DFT results

## amorphous Si$_2$N$_2$O with surface concentrations [NH$_2$] = 1.7 nm⁻², [OH] = 3.4 nm⁻² and [NH] = 3.4 nm⁻², etch step (*NH)2(*O)SiF + H2O(g) → (*NH)2SiF(OH) + *OH (H2O breaking the Si-O back bond), at the Si initially coordinated to one F (1.59 Å), one O (1.64 Å) and two N (1.69, 1.71 Å), cleavage of its 1.64 Å bond, 1.18 nm² surface cell
r2SCAN+rVV10 results
remark: its edge-sharing tetrahedra may be unusually reactive; one patch of a glass that a learned potential made; one site of one small amorphous model; the surface is metastable, as it has a lower form
dipole change Δμ per cell along the outward surface normal (adsorbed-product state minus starting surface): -0.30 e Å

## α-cristobalite SiO$_2$(101) with a single-silanol surface concentration of 4.9 × 10¹⁴ cm⁻², reaction O-SiH2I* + N2O → O-SiHI(OH)* + N2 (oxidant's insertion; following O-H* + SiH2I2 → O-SiH2I* + HI; the grafted Si is bonded to one O of the surface), simulation box cross-sectional area: 1.63 nm2
r2SCAN+rVV10 results
outward dipole of the supercell after the reaction and removal of any gaseous by-product, minus that of the pre-reaction surface: -0.11 e Å

## Si(100)-(2×1):H with one H per dimer atom, etch step F2(g) → F (on the site's neighbour Si) + F (on the site's neighbour Si), with the surface's Si-Si and Si-Si parted (the first reaction of F2 near the C-Si back bond of (*Si)2(*SiH)CH; C in place of the reacting Si atom), simulation box with 1.18 nm² in-plane area
r2SCAN+rVV10 results
dipole change Δμ per cell along the outward surface normal (adsorbed-product state minus starting surface): -0.27 e Å

## adsorbate-free GaAs(110), etch step CH3F(g) → CH3 (on 1 As) + F (on 1 Ga) (CH3F breaking its C-F bond), simulation box with 1.35 nm² in-plane area
r2SCAN+rVV10 results
dipole change Δμ per cell along the outward surface normal (TS minus starting surface): 0.08 e Å
dipole change Δμ per cell along the outward surface normal (adsorbed-product state minus starting surface): -0.05 e Å

## α-Al$_2$O$_3$(0001) hydroxylated to 15.3 bridging OH/nm², reaction O-H* + SiI4 → O-SiI3* + HI (first ligand exchange), simulation box cross-sectional area: 1.37 nm2
r2SCAN+rVV10 results
outward dipole of the supercell after the reaction and removal of any gaseous by-product, minus that of the pre-reaction surface: -0.46 e Å

## fluorinated wurtzite ZnO(10-10), with 11.9 F per nm², etch step *ZnF + HF(g) → *ZnF-F + H (on 1 O), where F is shared with Zn and Zn (HF splitting its H-F bond), at a site with one Zn that starts bonded to O at 1.88, O at 1.93, O at 1.99 and F at 2.05 Å, 1.34 nm² cell
r2SCAN+rVV10 results
remark: the saddle covers only a later part of the step; the surface is metastable, as it has a lower form
dipole change Δμ per cell along the outward surface normal (TS minus starting surface): 0.05 e Å

## H-terminated Ge(111) (one H per surface Ge atom), etch step (*Ge)3GeH + I(g) → (*Ge)3Ge• + HI(g) (I• taking H), simulation box with 1.25 nm² in-plane area
r2SCAN+rVV10 results
Δμ$_⊥$ per cell (outward positive, post-step minus pre-step surface, any gas product gone): -0.03 e Å

## adsorbate-free InP(110), reaction In(CH3)3(g) → In(CH3)2* + CH3* (dissociative adsorption; In(CH3)2 goes to the P atom and CH3 to the In atom) at two top atoms that face each other across a trough (bare In and bare P), simulation box cross-sectional area: 1.47 nm2
r2SCAN+rVV10 results
remark: the saddle covers only a later part of the step; the saddle may be that of another motion
outward dipole change Δμ per cell (TS − initial surface): 0.40 e Å

## dimerized Si$_{0.5}$Ge$_{0.5}$(100)-(2×1) with all dimer atoms singly capped by hydrogen, etch step (*Ge)2(*GeH)SiH + H2O2(g) → (*Ge)(*GeH)SiH(OH) + *Ge(OH) (H2O2 breaking the Si-Ge back bond), site: Si, initial bonds: H 1.49 Å, Ge 2.38 Å, Ge 2.39 Å, Ge 2.45 Å, bond broken: 2.39 Å, cell area: 1.22 nm²
r2SCAN+rVV10 results
remark: one random arrangement of the alloy
Δμ$_⊥$ per cell (outward positive, post-step minus pre-step surface, any gas product gone): 0.06 e Å

## clean 2×2-reconstructed AlN(0001) with aluminum adatoms, neutral P atom on N's site, simulation box cross-sectional area: 1.00 nm2
r2SCAN+rVV10 results
remark: includes a rearrangement of the surface
change in the cell's outward dipole (with P in the fourth atomic layer, from the slab with P in the sixth atomic layer): -0.07 e Å

## otherwise hydrogen-terminated diamond (111), reaction PH2* → PH* + H* (decomposition of an adsorbed fragment; the group's H moves to a surface C atom that is two bonds from its site) at two neighbouring top atoms (C-PH2 and bare C), simulation box cross-sectional area: 0.88 nm2
r2SCAN+rVV10 results
outward dipole change Δμ per cell (TS − initial surface): -0.05 e Å
change in the outward cell dipole on forming the adsorbed products, relative to the surface before the step: 0.02 e Å

## clean AlN(11-20), reaction N2H4(g) → N2H3* + H* (dissociative adsorption; N2H3 goes to the Al atom and H to the N atom) at two bonded surface atoms (bare Al and bare N), 1.07 nm² cell
r2SCAN+rVV10 results
outward dipole change Δμ per cell (TS − initial surface): 0.63 e Å
change in the outward cell dipole on forming the adsorbed products, relative to the surface before the step: 0.39 e Å